Calculated properties

Q: What does r2SCAN meta-GGA give for hexagonal Ni12Zr2P7 (P-6)?
A: The solar absorptance of a flat surface is 46 %, the Q_LSP (−ε′/ε″) at 633 nm is 0.00, the R(633 nm) is 48 %, the light transmittance τ_v of a layer of thickness 10 nm under daylight illumination is 31 %, the polarization-dependent reflectance difference (633 nm) is 6 points and the principal plasma energy ratio ħω_p,mid/ħω_p,max is 0.64.

Q: What does r2SCAN+rVV10 give for hexagonal Ni2SbTe2 (P63/mmc)?
A: The solar absorptance of a flat surface is 41 %, the Q_LSP (−ε′/ε″) at 633 nm is 0.07, the R(633 nm) is 59 %, the light transmittance τ_v of a layer of thickness 10 nm under daylight illumination is 21 %, the polarization-dependent reflectance difference (633 nm) is 10 points and the principal plasma energy ratio ħω_p,mid/ħω_p,max is 1.

Task: estimate the r2SCAN meta-GGA result for MgZnGe (P4/nmm).
Answer: solar absorptance of a flat surface 49 %, Q_LSP (−ε′/ε″) at 300 nm 1.17, R(300 nm) 73 %, light transmittance τ_v of a layer of thickness 10 nm under daylight illumination 14 %, polarization-dependent reflectance difference (300 nm) 0 points and principal plasma energy ratio ħω_p,mid/ħω_p,max 1

Task: estimate the r2SCAN meta-GGA result for tetragonal RuMgGe (P4/nmm).
Answer: solar absorptance of a flat surface 49 %, Q_LSP (−ε′/ε″) at 633 nm 0.01, R(633 nm) 57 %, light transmittance τ_v of a layer of thickness 10 nm under daylight illumination 27 %, polarization-dependent reflectance difference (633 nm) 11 points and principal plasma energy ratio ħω_p,mid/ħω_p,max 1

Q: What does r2SCAN meta-GGA give for Mo6LuSe8 Chevrel phase?
A: The solar absorptance of a flat surface is 60 %, the Q_LSP (−ε′/ε″) at 633 nm is 0.00, the R(633 nm) is 46 %, the light transmittance τ_v of a layer of thickness 10 nm under daylight illumination is 26 %, the polarization-dependent reflectance difference (633 nm) is 4 points and the principal plasma energy ratio ħω_p,mid/ħω_p,max is 0.45.

Q: What does r2SCAN+rVV10 give for TaTe3 (P21/m)?
A: The solar absorptance of a flat surface is 53 %, the Q_LSP (−ε′/ε″) at 633 nm is 0.00, the R(633 nm) is 46 %, the light transmittance τ_v of a layer of thickness 10 nm under daylight illumination is 35 % and the polarization-dependent reflectance difference (633 nm) is 22 points.

Task: estimate the r2SCAN+rVV10 result for BaTl2Se (P4/mmm).
Answer: solar absorptance of a flat surface 38 %, Q_LSP (−ε′/ε″) at 633 nm 0.03 and R(633 nm) 67 %

Q: What does r2SCAN meta-GGA give for cubic GaPd2Y (Fm-3m)?
A: The solar absorptance of a flat surface is 34 %, the Q_LSP (−ε′/ε″) at 633 nm is 1.33, the R(633 nm) is 68 % and the light transmittance τ_v of a layer of thickness 10 nm under daylight illumination is 59 %.

Task: estimate the r2SCAN+rVV10 result for cubic ZnHgLi2 (Fm-3m).
Answer: solar absorptance of a flat surface 17 %, Q_LSP (−ε′/ε″) at 555 nm 1.42, R(555 nm) 80 %, light transmittance τ_v of a layer of thickness 10 nm under daylight illumination 19 %, polarization-dependent reflectance difference (555 nm) 0 points and principal plasma energy ratio ħω_p,mid/ħω_p,max 1

Q: What does r2SCAN meta-GGA give for ThGeS (I4/mmm)?
A: The solar absorptance of a flat surface is 52 %, the light transmittance τ_v of a layer of thickness 200 nm under daylight illumination is 0.0 % and the principal plasma energy ratio ħω_p,mid/ħω_p,max is 1.

Task: estimate the r2SCAN+rVV10 result for tetragonal Zr5Te4 (I4/m).
Answer: solar absorptance of a flat surface 50 %, Q_LSP (−ε′/ε″) at 633 nm 0.05, R(633 nm) 48 %, light transmittance τ_v of a layer of thickness 10 nm under daylight illumination 40 %, polarization-dependent reflectance difference (633 nm) 11 points and ⟨ε_2^inter⟩ (λ = 800–2500 nm) 30.6

Task: estimate the r2SCAN meta-GGA result for trigonal Al5GaPd3 (P3m1).
Answer: solar absorptance of a flat surface 18 %, Q_LSP (−ε′/ε″) at 633 nm 4.92, R(633 nm) 91 %, light transmittance τ_v of a layer of thickness 10 nm under daylight illumination 60 %, polarization-dependent reflectance difference (633 nm) 0 points and principal plasma energy ratio ħω_p,mid/ħω_p,max 1

Q: What does r2SCAN+rVV10 give for cubic ZnMg2Te (Fm-3m)?
A: The solar absorptance of a flat surface is 25 %, the Q_LSP (−ε′/ε″) at 633 nm is 0.96, the R(633 nm) is 77 %, the light transmittance τ_v of a layer of thickness 10 nm under daylight illumination is 18 % and the polarization-dependent reflectance difference (633 nm) is 0 points.

Task: estimate the r2SCAN meta-GGA result for orthorhombic PtLu (Pnma).
Answer: solar absorptance of a flat surface 43 %, Q_LSP (−ε′/ε″) at 633 nm 0.01, R(633 nm) 49 %, light transmittance τ_v of a layer of thickness 10 nm under daylight illumination 32 %, polarization-dependent reflectance difference (633 nm) 5 points and principal plasma energy ratio ħω_p,mid/ħω_p,max 0.87

Task: estimate the r2SCAN meta-GGA result for rhombohedral SnPtMg (R-3m).
Answer: solar absorptance of a flat surface 33 %, Q_LSP (−ε′/ε″) at 633 nm 0.67, R(633 nm) 63 %, light transmittance τ_v of a layer of thickness 10 nm under daylight illumination 33 %, polarization-dependent reflectance difference (633 nm) 4 points and ⟨ε_2^inter⟩ (λ = 800–2500 nm) 36.3

Q: What does r2SCAN meta-GGA give for hexagonal GaMgLi (P-62m)?
A: The solar absorptance of a flat surface is 31 %, the Q_LSP (−ε′/ε″) at 300 nm is 1.75, the R(300 nm) is 74 %, the light transmittance τ_v of a layer of thickness 10 nm under daylight illumination is 18 %, the polarization-dependent reflectance difference (300 nm) is 5 points and the principal plasma energy ratio ħω_p,mid/ħω_p,max is 0.70.

Q: What does r2SCAN meta-GGA give for tetragonal Cu2RhZr (I4/mmm)?
A: The solar absorptance of a flat surface is 48 %, the Q_LSP (−ε′/ε″) at 250 nm is 0.42, the R(250 nm) is 52 %, the light transmittance τ_v of a layer of thickness 10 nm under daylight illumination is 16 %, the polarization-dependent reflectance difference (250 nm) is 9 points and the principal plasma energy ratio ħω_p,mid/ħω_p,max is 1.

Task: estimate the r2SCAN meta-GGA result for tetragonal Bi4ThTe (P4/nmm).
Answer: solar absorptance of a flat surface 34 %, Q_LSP (−ε′/ε″) at 633 nm 0.02, R(633 nm) 63 % and polarization-dependent reflectance difference (633 nm) 16 points

Q: What does r2SCAN meta-GGA give for cubic BiAuLi2 (Fm-3m)?
A: The solar absorptance of a flat surface is 26 %, the Q_LSP (−ε′/ε″) at 300 nm is 1.16, the R(300 nm) is 59 %, the light transmittance τ_v of a layer of thickness 10 nm under daylight illumination is 17 %, the polarization-dependent reflectance difference (300 nm) is 0 points and the principal plasma energy ratio ħω_p,mid/ħω_p,max is 1.

Q: What does r2SCAN meta-GGA give for Sr2GaSiC6 (P-6m2)?
A: The solar absorptance of a flat surface is 50 %, the Q_LSP (−ε′/ε″) at 633 nm is 0.10, the R(633 nm) is 36 %, the light transmittance τ_v of a layer of thickness 10 nm under daylight illumination is 54 % and the polarization-dependent reflectance difference (633 nm) is 21 points.

Task: estimate the r2SCAN meta-GGA result for tetragonal PtCaSi3 (I4mm).
Answer: solar absorptance of a flat surface 42 %, Q_LSP (−ε′/ε″) at 633 nm 0.19, R(633 nm) 53 %, light transmittance τ_v of a layer of thickness 10 nm under daylight illumination 34 %, polarization-dependent reflectance difference (633 nm) 24 points and principal plasma energy ratio ħω_p,mid/ħω_p,max 1

Q: What does r2SCAN meta-GGA give for trigonal CdMgLi (P3m1)?
A: The solar absorptance of a flat surface is 28 %, the Q_LSP (−ε′/ε″) at 300 nm is 2.70, the R(300 nm) is 80 %, the light transmittance τ_v of a layer of thickness 10 nm under daylight illumination is 18 %, the polarization-dependent reflectance difference (300 nm) is 7 points and the principal plasma energy ratio ħω_p,mid/ħω_p,max is 0.85.

Task: estimate the r2SCAN meta-GGA result for ScBeB (P63/mmc).
Answer: solar absorptance of a flat surface 41 %, Q_LSP (−ε′/ε″) at 250 nm 0.00, R(250 nm) 32 %, light transmittance τ_v of a layer of thickness 10 nm under daylight illumination 32 %, polarization-dependent reflectance difference (250 nm) 17 points and principal plasma energy ratio ħω_p,mid/ħω_p,max 0.89

Task: estimate the r2SCAN meta-GGA result for LiPdSn4 (I4/mcm).
Answer: solar absorptance of a flat surface 28 %, Q_LSP (−ε′/ε″) at 250 nm 1.00, R(250 nm) 61 % and light transmittance τ_v of a layer of thickness 10 nm under daylight illumination 15 %

Q: What does r2SCAN meta-GGA give for cubic GaPt4Li8Sb3 (P-43m)?
A: The solar absorptance of a flat surface is 31 %, the Q_LSP (−ε′/ε″) at 633 nm is 2.61, the R(633 nm) is 80 %, the light transmittance τ_v of a layer of thickness 10 nm under daylight illumination is 72 %, the polarization-dependent reflectance difference (633 nm) is 0 points and the principal plasma energy ratio ħω_p,mid/ħω_p,max is 1.

Task: estimate the r2SCAN+rVV10 result for C49 zirconium disilicide.
Answer: solar absorptance of a flat surface 46 %, Q_LSP (−ε′/ε″) at 633 nm 0.00 and R(633 nm) 53 %

Q: What does r2SCAN meta-GGA give for tetragonal SnMgY (I4/mmm)?
A: The solar absorptance of a flat surface is 51 %, the Q_LSP (−ε′/ε″) at 633 nm is 0.00, the R(633 nm) is 44 %, the light transmittance τ_v of a layer of thickness 10 nm under daylight illumination is 28 %, the polarization-dependent reflectance difference (633 nm) is 4 points and the ⟨ε_2^inter⟩ (λ = 800–2500 nm) is 22.3.

Task: estimate the r2SCAN meta-GGA result for CsCl-type PdCa.
Answer: solar absorptance of a flat surface 31 %, Q_LSP (−ε′/ε″) at 800 nm 1.36, R(800 nm) 78 %, light transmittance τ_v of a layer of thickness 10 nm under daylight illumination 50 %, polarization-dependent reflectance difference (800 nm) 0 points and principal plasma energy ratio ħω_p,mid/ħω_p,max 1

Task: estimate the r2SCAN+rVV10 result for cubic PdRhNb6 (Pm-3).
Answer: solar absorptance of a flat surface 31 %, Q_LSP (−ε′/ε″) at 633 nm 0.20, R(633 nm) 66 %, light transmittance τ_v of a layer of thickness 10 nm under daylight illumination 11 %, polarization-dependent reflectance difference (633 nm) 0 points and ⟨ε_2^inter⟩ (λ = 800–2500 nm) 73.6

Q: What does r2SCAN+rVV10 give for KLu2Te6 (P4mm)?
A: The solar absorptance of a flat surface is 44 %, the Q_LSP (−ε′/ε″) at 633 nm is 0.51, the R(633 nm) is 61 %, the light transmittance τ_v of a layer of thickness 10 nm under daylight illumination is 77 % and the polarization-dependent reflectance difference (633 nm) is 51 points.

Q: What does r2SCAN meta-GGA give for cubic PdAs2 (palladium diarsenide) (Pa-3)?
A: The solar absorptance of a flat surface is 42 %, the Q_LSP (−ε′/ε″) at 633 nm is 0.00, the R(633 nm) is 58 % and the light transmittance τ_v of a layer of thickness 10 nm under daylight illumination is 13 %.

Task: estimate the r2SCAN+rVV10 result for rhombohedral Ti2Li2CO2 (R-3m).
Answer: solar absorptance of a flat surface 49 %, Q_LSP (−ε′/ε″) at 633 nm 0.00 and R(633 nm) 41 %